Calculated properties

Q: What does CCSD(T)//ωB97X-D3(BJ) give for the gas-phase silylation In(CH3)3 + Si2Cl6 → In(SiCl3)(CH3)2 + SiCl3CH3 (remark: not checked against measurements)?
A: The heat of reaction ΔH at 298 K is -77.0 kJ/mol.

Q: What does r2SCAN-D4//ωB97X-D3(BJ) give for the ligand-exchange pathway from SnH2(CH3)2 + BH3 to SnH3(CH3) + BH2CH3 in the gas phase (remark: not checked against measurements)?
A: The heat of reaction ΔH at 298 K is -37.5 kJ/mol.

Task: estimate the r2SCAN-D4//ωB97X-D3(BJ) result for the gas-phase reaction Co(tmeda)Cl2 + SiH2Cl2 → CoH(tmeda)Cl + SiHCl3 (tmeda: tetramethylethylenediamine) (remark: not checked against measurements).
Answer: heat of reaction ΔH at 298 K 83.5 kJ/mol

Q: What does CCSD(T)//ωB97X-D3(BJ) give for the protonolysis reaction WOCl3F(g) + HF(g) → WOCl2F2(g) + HCl(g) (remark: the same calculation in ωB97M-V missed its lab check on transition metals' reaction enthalpies)?
A: The heat of reaction ΔH at 298 K is -22.3 kJ/mol.

Q: What does PW6B95-D3(BJ)//ωB97X-D3(BJ) give for the ligand-exchange pathway from SiF3CH2CH3 + Zn(C2H5)2 to SiF2(CH2CH3)2 + Zn(C2H5)F in the gas phase (remark: not checked against measurements)?
A: The heat of reaction ΔH at 298 K is 31.5 kJ/mol.

Task: estimate the ωB97M-V//ωB97X-D3(BJ) result for the gas-phase abstraction Cu(P(CH3)3)(acac) + H → Cu(P(CH2)(CH3)2)(acac) + H2 (acac: acetylacetonate) (remark: this method missed its lab check on transition metals' reaction enthalpies).
Answer: heat of reaction ΔH at 298 K -13.4 kJ/mol, reaction Gibbs energy Δ_rG at 100 °C and 1 bar -18.2 kJ/mol, reaction Gibbs energy Δ_rG at 200 °C and 1 bar -19.5 kJ/mol, reaction Gibbs energy Δ_rG at 300 °C and 1 bar -20.9 kJ/mol and reaction Gibbs energy Δ_rG at 400 °C and 1 bar -22.2 kJ/mol

Task: estimate the PBE0-D3(BJ)//ωB97X-D3(BJ) result for the gas-phase abstraction reaction of CoCl2 with SiCl3 to give CoCl and SiCl4 (remark: the same calculation in ωB97M-V missed its lab check on transition metals' reaction enthalpies).
Answer: heat of reaction ΔH at 298 K -45.6 kJ/mol

Q: What does PBE0-D3(BJ)//ωB97X-D3(BJ) give for the gas-phase reaction between MoOCl4 and GeH2 yielding the insertion product MoO(GeH2Cl)Cl3 (remark: the same calculation in ωB97M-V missed its lab check on transition metals' reaction enthalpies)?
A: The heat of reaction ΔH at 298 K is -225.7 kJ/mol.

Q: What does r2SCAN-D4//ωB97X-D3(BJ) give for the protonolysis reaction TaI5(g) + CH3CH2OH(g) → Ta(CH3CH2O)I4(g) + HI(g) (remark: the same calculation in ωB97M-V missed its lab check on transition metals' reaction enthalpies)?
A: The heat of reaction ΔH at 298 K is -62.4 kJ/mol.

Task: estimate the PW6B95-D3(BJ)//ωB97X-D3(BJ) result for the gas-phase abstraction reaction of RuCl4 with CH3 to give RuCl3 and CH3Cl (remark: the same calculation in ωB97M-V missed its lab check on transition metals' reaction enthalpies; a ground state's spin is unsure).
Answer: heat of reaction ΔH at 298 K -109.5 kJ/mol

Q: What does CCSD(T)//ωB97X-D3(BJ) give for the gas-phase insertion CuCl + SiHCl → Cu(SiHCl2) (remark: the same calculation in ωB97M-V missed its lab check on transition metals' reaction enthalpies)?
A: The heat of reaction ΔH at 298 K is -217.4 kJ/mol.

Task: estimate the ωB97M-V//ωB97X-D3(BJ) result for the gas-phase silylation RuF5 + Si2Cl6 → Ru(SiCl3)F4 + SiCl3F (remark: not checked against measurements; a species has a lower, rearranged form).
Answer: heat of reaction ΔH at 298 K -309.8 kJ/mol, reaction Gibbs energy Δ_rG at 100 °C and 1 bar -312.8 kJ/mol, reaction Gibbs energy Δ_rG at 200 °C and 1 bar -313.7 kJ/mol, reaction Gibbs energy Δ_rG at 300 °C and 1 bar -314.7 kJ/mol and reaction Gibbs energy Δ_rG at 400 °C and 1 bar -315.6 kJ/mol

Task: estimate the PBE0-D3(BJ)//ωB97X-D3(BJ) result for the gas-phase abstraction Ru(η4-C4H6)(η6-C6H5Et) + Br → Ru(cyclo[C(CH2CH2)CHCHCHCHCH])(CH2CHCHCH2) + HBr (PhEt: ethylbenzene) (remark: the same calculation in ωB97M-V missed its lab check on transition metals' reaction enthalpies).
Answer: heat of reaction ΔH at 298 K 50.5 kJ/mol

Task: estimate the PW6B95-D3(BJ)//ωB97X-D3(BJ) result for Pt(CH3)2(CO)2 + Si2H6 → Pt(SiH3)(CH3)(CO)2 + SiH3CH3 (silylation, gas phase) (remark: not checked against measurements).
Answer: heat of reaction ΔH at 298 K -85.0 kJ/mol

Q: What does PBE0-D3(BJ)//ωB97X-D3(BJ) give for the protonolysis reaction SiBr(OH)3(g) + H2O(g) → Si(OH)4(g) + HBr(g)?
A: The heat of reaction ΔH at 298 K is -16.0 kJ/mol.

Q: What does ωB97M-V//ωB97X-D3(BJ) give for the gas-phase addition pathway from MoO2Br2 + H2S to MoO(OH)(SH)Br2 (remark: not checked against measurements)?
A: The heat of reaction ΔH at 298 K is 26.8 kJ/mol, the reaction Gibbs energy Δ_rG at 100 °C and 1 bar is 82.8 kJ/mol, the reaction Gibbs energy Δ_rG at 200 °C and 1 bar is 97.7 kJ/mol, the reaction Gibbs energy Δ_rG at 300 °C and 1 bar is 112.4 kJ/mol and the reaction Gibbs energy Δ_rG at 400 °C and 1 bar is 126.8 kJ/mol.

Q: What does r2SCAN-D4//ωB97X-D3(BJ) give for the ligand-exchange pathway from HfI4 + Zn(C2H5)2 to Hf(C2H5)I3 + Zn(C2H5)I in the gas phase (remark: not checked against measurements)?
A: The heat of reaction ΔH at 298 K is -7.7 kJ/mol.

Task: estimate the r2SCAN-D4//ωB97X-D3(BJ) result for the gas-phase ligand exchange Ir(CH2CHCHCH2)Cp + AlCl3 → Ir(CH2CHCHCH2)Cl + AlCpCl2 (remark: not checked against measurements).
Answer: heat of reaction ΔH at 298 K 145.6 kJ/mol

Task: estimate the PBE0-D3(BJ)//ωB97X-D3(BJ) result for the protonolysis reaction B(CH3)3(g) + HBr(g) → BBr(CH3)2(g) + CH4(g).
Answer: heat of reaction ΔH at 298 K -88.9 kJ/mol

Q: What does ωB97M-V//ωB97X-D3(BJ) give for the gas-phase protolysis HfI4 + CH3CH(CH3)OH → Hf(CH3CH(CH3)O)I3 + HI (remark: this method missed its lab check on transition metals' reaction enthalpies)?
A: The heat of reaction ΔH at 298 K is -37.5 kJ/mol, the reaction Gibbs energy Δ_rG at 100 °C and 1 bar is -36.8 kJ/mol, the reaction Gibbs energy Δ_rG at 200 °C and 1 bar is -36.1 kJ/mol, the reaction Gibbs energy Δ_rG at 300 °C and 1 bar is -35.6 kJ/mol and the reaction Gibbs energy Δ_rG at 400 °C and 1 bar is -35.0 kJ/mol.

Q: What does CCSD(T)//ωB97X-D3(BJ) give for the gas-phase ligand exchange Al(CH3CH(CH3)O)(CH3)2 + In(CH3)3 → Al(CH3)3 + In(CH3CH(CH3)O)(CH3)2 (remark: not checked against measurements)?
A: The heat of reaction ΔH at 298 K is 72.3 kJ/mol.

Task: estimate the r2SCAN-D4//ωB97X-D3(BJ) result for the ligand-exchange pathway from WO2Cl2 + BBr3 to WO2BrCl + BBr2Cl in the gas phase (remark: not checked against measurements).
Answer: heat of reaction ΔH at 298 K -12.8 kJ/mol

Q: What does ωB97M-V//ωB97X-D3(BJ) give for the gas-phase ligand exchange CrO2Cl2 + Al(N(CH3)2)3 → CrO2(N(CH3)2)Cl + Al(N(CH3)2)2Cl (remark: not checked against measurements)?
A: The heat of reaction ΔH at 298 K is -107.3 kJ/mol, the reaction Gibbs energy Δ_rG at 100 °C and 1 bar is -115.3 kJ/mol, the reaction Gibbs energy Δ_rG at 200 °C and 1 bar is -117.2 kJ/mol, the reaction Gibbs energy Δ_rG at 300 °C and 1 bar is -119.1 kJ/mol and the reaction Gibbs energy Δ_rG at 400 °C and 1 bar is -120.9 kJ/mol.

Q: What does ωB97M-V//ωB97X-D3(BJ) give for the gas-phase protolysis Ru(acac)2(CO)2 + N2H4 → Ru(NH2NH)(acac)(CO)2 + Hacac (Hacac: acetylacetone (enol), acac: acetylacetonate) (remark: this method missed its lab check on transition metals' reaction enthalpies)?
A: The heat of reaction ΔH at 298 K is 70.7 kJ/mol, the reaction Gibbs energy Δ_rG at 100 °C and 1 bar is 60.4 kJ/mol, the reaction Gibbs energy Δ_rG at 200 °C and 1 bar is 57.0 kJ/mol, the reaction Gibbs energy Δ_rG at 300 °C and 1 bar is 53.5 kJ/mol and the reaction Gibbs energy Δ_rG at 400 °C and 1 bar is 49.9 kJ/mol.

Task: estimate the ωB97M-V//ωB97X-D3(BJ) (ωB97X-V for some structures) result for the gas-phase oxidative addition Ru(PhEt) + SiHCl3 → RuH(SiCl3)(PhEt) (PhEt: ethylbenzene) (remark: this method missed its lab check on transition metals' reaction enthalpies; an atom bridges the metal and another atom in the product).
Answer: heat of reaction ΔH at 298 K -253.5 kJ/mol, reaction Gibbs energy Δ_rG at 100 °C and 1 bar -181.3 kJ/mol, reaction Gibbs energy Δ_rG at 200 °C and 1 bar -161.1 kJ/mol, reaction Gibbs energy Δ_rG at 300 °C and 1 bar -141.0 kJ/mol and reaction Gibbs energy Δ_rG at 400 °C and 1 bar -120.9 kJ/mol

Q: What does CCSD(T)//ωB97X-D3(BJ) give for the protonolysis reaction Ti(NH2)I3(g) + NH3(g) → Ti(NH2)2I2(g) + HI(g) (remark: the same calculation in ωB97M-V missed its lab check on transition metals' reaction enthalpies)?
A: The heat of reaction ΔH at 298 K is 60.8 kJ/mol.

Q: What does PBE0-D3(BJ)//ωB97X-D3(BJ) give for the protonolysis reaction PtH3F3(g) + H2(g) → PtH4F2(g) + HF(g) (remark: the same calculation in ωB97M-V missed its lab check on transition metals' reaction enthalpies; a species has a lower, rearranged form; strong spin-orbit coupling is left out; a species is a high-lying triplet, not what would really form)?
A: The heat of reaction ΔH at 298 K is -112.3 kJ/mol.

Q: What does CCSD(T)//ωB97X-D3(BJ) give for the gas-phase protolysis RuHCl3 + H2 → RuH2Cl2 + HCl (remark: the same calculation in ωB97M-V missed its lab check on transition metals' reaction enthalpies; a ground state's spin is unsure)?
A: The heat of reaction ΔH at 298 K is -10.1 kJ/mol.

Q: What does PBE0-D3(BJ)//ωB97X-D3(BJ) give for the protonolysis reaction Mo(NH2)Cl4(g) + NH3(g) → Mo(NH2)2Cl3(g) + HCl(g) (remark: the same calculation in ωB97M-V missed its lab check on transition metals' reaction enthalpies)?
A: The heat of reaction ΔH at 298 K is 19.2 kJ/mol.

Task: estimate the ωB97M-V//ωB97X-D3(BJ) result for the protonolysis reaction RhF6(g) + HCOOH(g) → Rh(HCOO)F5(g) + HF(g) (remark: this method missed its lab check on transition metals' reaction enthalpies; a species has a lower, rearranged form).
Answer: heat of reaction ΔH at 298 K -89.4 kJ/mol, reaction Gibbs energy Δ_rG at 100 °C and 1 bar -88.0 kJ/mol, reaction Gibbs energy Δ_rG at 200 °C and 1 bar -87.6 kJ/mol, reaction Gibbs energy Δ_rG at 300 °C and 1 bar -87.5 kJ/mol and reaction Gibbs energy Δ_rG at 400 °C and 1 bar -87.4 kJ/mol

Q: What does PBE0-D3(BJ)//ωB97X-D3(BJ) give for the protonolysis reaction ZrHCl3(g) + H2(g) → ZrH2Cl2(g) + HCl(g) (remark: the same calculation in ωB97M-V missed its lab check on transition metals' reaction enthalpies)?
A: The heat of reaction ΔH at 298 K is 199.7 kJ/mol.

Task: estimate the r2SCAN-D4//ωB97X-D3(BJ) result for the ligand-exchange pathway from ZrF4 + SiH2Cl2 to ZrHF3 + SiHCl2F in the gas phase (remark: not checked against measurements).
Answer: heat of reaction ΔH at 298 K 80.1 kJ/mol